crystal; space group; case; theory; vacuum work function [eV]
WMo2Al; Ama2; (011) face, terminated by half a layer of Mo over WMoAl; r2SCAN; 4.3
Ti4Ir2O; Fd-3m; (111) surface, ending in 3 Ti over 3 Ir; r2SCAN; 2.9
LaCF; C2/m; (010) face, terminated by LaCF over LaCF; r2SCAN; 1.9
Cu2InGaTe4; I-42m; (101) face, terminated by half a layer of In over Te; r²SCAN+rVV10; 5.0
ScRh2Ge; I4/mmm; (101) face, terminated by half a layer of Sc over Rh; r2SCAN; 2.8
Y2Rh2CuSi3; Amm2; (001) face, terminated by Y over Si and Cu; r2SCAN; 2.6
AgIrSbO6; P-31c; (10-10) face, terminated by half a layer of Ag2O4 over IrSb; r2SCAN; 6.5
Cu2CdSnTe2S2; Fmm2; (010) face, terminated by Cu2Te2 over CdSnS2; r²SCAN+rVV10; 5.3
Y6NiIn2; P-62m; (10-10) face, terminated by Y over In; r2SCAN; 3.4
Ti2VPd; P4/mmm; (001) face, terminated by Ti over V; r2SCAN; 3.4
LaCo6Si4; P-6m2; (10-10) surface, ending in half a plane of La over Co; r2SCAN; 2.9
Ni2Co3O8; C2/m; (100) face, terminated by Ni over 2 O; r2SCAN; 5.6
Hf3BN2; Immm; (001) face, terminated by HfN over HfB; r2SCAN; 2.6
full-Heusler ScPd2Sn; -; (100) face, terminated by 2 Pd over ScSn; r2SCAN; 4.5
Nb5AlSn2; I4/mcm; (110) face, terminated by Nb2Sn2 over 2 Nb; r2SCAN; 4.3
Ta3Ru5B2; P4/mbm; (210) face, terminated by Ru2B2 over Ru; r2SCAN; 4.6
L10 MnPd; P4/mmm; (001) face, terminated by Pd over Mn; r2SCAN; 4.6
La4AsSe3; I4/mmm; (001) surface, ending in La2AsSe over La2Se2; r²SCAN+rVV10; 2.7
V3Te; Pm-3n; (110) surface, ending in V over V and V; r2SCAN; 3.7
BaNbRhAs2; I-4m2; (103) face, terminated by half a layer of Rh over As; r2SCAN; 3.6
Ta3Al2C; P4132; (100) face, terminated by half a layer of TaC over Al; r2SCAN; 4.0
BaAuSb; P63/mmc; (0001) face, terminated by half a layer of Ba over AuSb; r²SCAN+rVV10; 1.4
CsCl-type MnNi; -; (100) face, terminated by Ni over Mn; r2SCAN; 4.0
Y3Mg3Ir2Pt; P-62m; (11-20) face, terminated by half a layer of Mg over 2 Mg; r2SCAN; 3.5
RhSn2; I4/mcm; (110) face, terminated by 2 Sn over Sn; r2SCAN; 4.5
Ta4Fe4Si7; I4/mmm; (110) surface, ending in 3 Si over 4 Fe; r2SCAN; 4.7
DyCu4Au; F-43m; (100) face, terminated by Dy over 2 Cu; r2SCAN; 2.8
La2Ni2SbAs; P-6m2; (10-12) surface, ending in NiSb over La; r2SCAN; 3.4
ScCo2Si2; I4/mmm; (101) face, terminated by Sc over Co; r2SCAN; 3.1
Y2Ir3Al; R-3m; (10-11) surface, ending in Ir over Y; r2SCAN; 3.6
Er2Mo2C3; C2/m; (100) face, terminated by Er over Mo; r2SCAN; 4.0
Ca3PtZn3; C2/m; (001) surface, ending in Zn over CaPt; r2SCAN; 3.6